| compound | symmetry | system | theory | remark | result |
|---|---|---|---|---|---|
| bare Al(111) | - | band of the Al-Cl stretch of Cl bonded to Al and Mo (2 modes per cell) at the reacting site after the step MoCl5 → MoCl4* + Cl*, 1.1 nm² cell | r2SCAN+rVV10 | the product may have lower forms | average length of the stretching bonds 2.310 angstrom; Cartesian force constant of the bonded pair projected onto the bond axis 4.7 eV/Å²; contribution of the assigned motion to the band 60 % |
| ordered Hf0.5Zr0.5O2 | Pc, #7 | Ta substituting for Hf paired with N substituting for O, polar orthorhombic phase, Hf and Zr in alternate (001) planes, charge -1, spin 1/2, on the O site with 2 Hf and 2 Zr at a mean 2.19 Å, about C1 symmetry | r2SCAN on HSE06 geometries | - | total hafnium spin population 0.03 electrons; total nitrogen spin population 0.01 electrons; total oxygen spin population 0.22 electrons; total tantalum spin population 0.59 electrons; total zirconium spin population 0.15 electrons |
| CuAu-I ordered In0.5Ga0.5As | - | interstitial H paired with a vacant In site, In and Ga in alternate (001) planes (the real alloy is mostly random), charge -1, Cs symmetry, local vibrational mode: the 3rd highest of 3, a bend or wag of H across its bond to As | PBEsol at r2SCAN's lattice | - | harmonic vibrational frequency (64-site supercell, single k-point) 501 1/cm |
| MoBr4 adsorbed on Mo(110) already carrying 7.1 CH3 adsorbates per square nanometre | - | 1.12 nm² cell | rev-vdW-DF2 | this method missed its lab check on clean surfaces; an adsorbed state may be short-lived; it may split as it lands | weakening of adsorption relative to the clean surface (positive if weaker) 4.73 eV |
| AlN | - | interstitial Ni, charge +1, 1 unpaired electron, no free-carrier scattering, averaged over directions | PBEsol (partly with r2SCAN force constants) + T-matrix and Boltzmann transport | the same calculation in r2SCAN missed its lab check on dopants that give free carriers; the defect's scattering is probably a little low; leaves out scattering by the defect's spin or reorientation; sensitive to a small gap between the defect's levels | lattice thermal conductivity at 300 K for a defect concentration of 1 × 10¹⁷ cm⁻³ 311 W/m·K; lattice component of the thermal conductivity at 300 K with 1 × 10¹⁸ defects per cm³ 297 W/m·K; phonon thermal conductivity at 300 K and a defect density of 1 × 10¹⁹ cm⁻³ 233 W/m·K; phonon thermal conductivity at 300 K and a defect density of 1 × 10²⁰ cm⁻³ 104 W/m·K; κph (T = 300 K, n_def = 1 × 10²¹ cm⁻³) 28.2 W/m·K |
| 4-atom Co cluster on TiN(111) terminated by a complete NH layer at the positions of the next N layer | - | lowest form found, unreacted with the surface | r2SCAN+rVV10 | this method missed its lab check; the intact adatom is only metastable; rests on an intact structure that is metastable against reacting with the surface; an idealized termination | cluster binding energy per atom vs. separated adatoms on the surface (positive = bound) 0.20 eV; ΔE for detaching one adatom to infinite separation on the surface -0.23 eV |
| Mg3CdTe4 | P-43m | Au on Mg's site, an ordered alloy | HSE06 hybrid DFT | spin-orbit coupling matters here, and is left out; less sure for a partly filled d or f shell; the host's gap may be too narrow | donor level (+1/0) above Ev 0.24 eV; donor level (+1/0) below Ec 2.51 eV; acceptor level (0/-1) above Ev 0.82 eV; acceptor level (0/-1) below Ec 1.93 eV |
| interstitial oxygen beneath the stepped Ir(211) surface | - | the most weakly bound atom of an adsorbed layer of 5.5 O atoms/nm² (4 per cell), with the others left on the surface, most stable site up to 2.15 Å deep | rev-vdW-DF2 | - | largest shift in a host atom's position caused by all oxygen atoms in the cell 0.66 angstrom; substrate deformation energy per supercell caused by all its O atoms 3.09 eV |
| β-Si3N4(0001) with 6.0 NH2 and 6.0 NH per nm² after 6.0 NH2 per nm² were exchanged for F | - | one impact of a neutral 25 eV Ar atom, incident along the normal, on a line that passes 0.14 Å from H 0.7 Å above the top and 0.53 Å from N 0.2 Å below the top, slab at 0 K, at the moment of the greatest force on the projectile | r2SCAN molecular dynamics | one trajectory, not a mean | force F exerted on the projectile 17.8 eV/Å; separation between the projectile and its nearest H neighbour 1.56 angstrom; instantaneous penetration depth of the projectile from the topmost host atom (negative above it) -1.04 angstrom |
| GaN | - | interstitial F paired with P substituting for N, net spin 1 μB at charge 0 and 0 μB at charge -1 | DD-r2SCAN + one-dimensional multiphonon theory with HSE06 coupling | one charge is never the lowest (negative U); from an extrapolated curve; such values missed their lab check badly, and real capture can be far faster | direct MPE hole capture cross section at 300 K (initial charge -1) 3.9e-15 cm² |
| dissociation of adsorbed H2O into adsorbed OH and H on CH2CHCHCH2-precovered Ru(0001) (2.0 CH2CHCHCH2 per nm²) | - | 1.02 nm² cell | rev-vdW-DF2 | this method missed its lab check on clean surfaces' barriers | Ea from the adsorbed reactant 0.61 eV; activation barrier for the back reaction starting from separately adsorbed products 1.15 eV; change in apparent activation energy relative to the clean surface, both measured from the gas phase -0.04 eV |
| Ni3Al | Pm-3m | randomly placed Al vacancies, 12.0 per 100 lattice sites, or 48% of the Al sites, begun with parallel moments | DFT (PBEsol) | any ferromagnetism of this host is weak, and may not be real; the lattice partly rebuilt itself on relaxing; a cell changed shape, which a film might not allow | average local moment magnitude 0.28 μ_B; max. abs. site magnetic moment 0.70 μ_B |